HSE03+SOC predicts that IrMo4Pt3 [Amm2] has a calculated band gap Eg of 0.00 eV.